The reaction O-H* + Ru(EtCp)2 → O-Ru(EtCp)* + EtCpH (Ru(EtCp)2 = bis(ethylcyclopentadienyl)ruthenium) at a full inhibitor layer of butylphosphonic acid (bound by BuPO3H2 + OH* → PC4H10O3* + H2O; 3.3 per nm²) on a-HfO2 with a surface OH coverage of 6.7 per nm² (1.19 nm² of surface per supercell) was studied in r2SCAN+rVV10 (remark: one patch of a glass that a learned potential made), where its length of the reacting H–C bond in the transition-state structure equals 1.09 Å, its length of the reacting Ru–O bond in the transition-state structure equals 2.55 Å, its length of the reacting O–H bond in the transition-state structure equals 2.30 Å, its TS Ru–C distance (reacting, shortest of 5) equals 2.15 Å and its longest reacting Ru–C distance at the TS (of 5) equals 2.63 Å. The reaction O-H* + Ru(tmm)(CO)3 → O-Ru(CO)3(tmm·H)* (Ru(tmm)(CO)3 = tricarbonyl(trimethylenemethane)ruthenium) at a full inhibitor layer of HCOOH (bound by HCOOH + OH* → CHO2* + H2O; 4.1 per nm²), less one molecule per cell, on a-SiO2 with a surface OH coverage of 4.1 per nm² (1.45 nm² of surface per supercell) was studied in r2SCAN+rVV10 (remark: one patch of a glass that a learned potential made; the slab has a lower form), where its length of the reacting H–C bond in the transition-state structure equals 1.26 Å, its length of the reacting Ru–O bond in the transition-state structure equals 3.48 Å, its length of the reacting O–H bond in the transition-state structure equals 1.58 Å and its length of the reacting Ru–C bond in the transition-state structure equals 2.42 Å. The reaction O-H* + Ru(tmm)(CO)3 → O-Ru(CO)3(tmm·H)* (Ru(tmm)(CO)3 = tricarbonyl(trimethylenemethane)ruthenium) at a full inhibitor layer of trimethoxy(propyl)silane (bound by Si(nPr)(OMe)3 + H* → SiC5H13O2* + CH4O; 2.0 per nm²), less one molecule per cell, on amorphous WO3 surface bearing 4.1 OH groups per square nanometer, a model of the native oxide on W metal (1.46 nm² of surface per supercell) was studied in r2SCAN+rVV10 (remark: an unconfirmed saddle; one patch of a glass that a learned potential made), where its length of the reacting H–C bond in the transition-state structure equals 1.40 Å, its length of the reacting Ru–O bond in the transition-state structure equals 3.35 Å, its length of the reacting O–H bond in the transition-state structure equals 1.33 Å and its length of the reacting Ru–C bond in the transition-state structure equals 2.34 Å. The reaction O-H* + Ru(tmm)(CO)3 → O-Ru(CO)3(tmm·H)* (Ru(tmm)(CO)3 = tricarbonyl(trimethylenemethane)ruthenium) at a full inhibitor layer of trimethoxy(propyl)silane (bound by Si(nPr)(OMe)3 + H* → SiC5H13O2* + CH4O; 1.6 per nm²) on a-Ta2O5 with a surface OH coverage of 4.7 per nm² (1.27 nm² of surface per supercell) was studied in r2SCAN+rVV10 (remark: an unconfirmed saddle; one patch of a glass that a learned potential made; the slab has a lower form), where its length of the reacting H–C bond in the transition-state structure equals 2.35 Å, its length of the reacting Ru–O bond in the transition-state structure equals 2.27 Å, its length of the reacting O–H bond in the transition-state structure equals 0.98 Å and its length of the reacting Ru–C bond in the transition-state structure equals 3.57 Å. The reaction [C5H5N]H* + Ru(EtCp)2 → [C5H5N]Ru(EtCp)* + EtCpH (Ru(EtCp)2 = bis(ethylcyclopentadienyl)ruthenium) at a full inhibitor layer of pyridine (bound by pyridine + H* → C5H6N*; 1.4 per nm²), less one molecule per cell, on a-TiO2 with a surface OH coverage of 4.1 per nm² (1.46 nm² of surface per supercell) was studied in r2SCAN+rVV10 (remark: one patch of a glass that a learned potential made), where its length of the reacting H–C bond in the transition-state structure equals 1.09 Å, its length of the reacting Ru–N bond in the transition-state structure equals 3.12 Å, its length of the reacting N–H bond in the transition-state structure equals 2.45 Å, its TS Ru–C distance (reacting, shortest of 5) equals 2.18 Å and its longest reacting Ru–C distance at the TS (of 5) equals 2.53 Å. Within r2SCAN+rVV10, the reaction N-H* + Ru(dmpd)2 → N-Ru(dmpd)* + Hdmpd (Ru(dmpd)2 = bis(2,4-dimethylpentadienyl)ruthenium) at a full inhibitor layer of acetic acid (bound by AcOH + NH2* → C2H3O2* + NH3; 4.3 per nm²), less one molecule per cell, on a-Si3N4 slab terminated by NH2 (4.3 nm⁻²) and NH (4.3 nm⁻²) (1.16 nm² of surface per supercell) (remark: a spectator ligand has slipped on or left its metal; one patch of a glass that a learned potential made; the slab has a lower form) is found to have a length of the reacting H–C bond in the transition-state structure of 1.41 Å, a length of the reacting Ru–N bond in the transition-state structure of 2.39 Å, a length of the reacting N–H bond in the transition-state structure of 1.46 Å, a TS Ru–C distance (reacting, shortest of 5) of 2.16 Å and a longest reacting Ru–C distance at the TS (of 5) of 2.29 Å.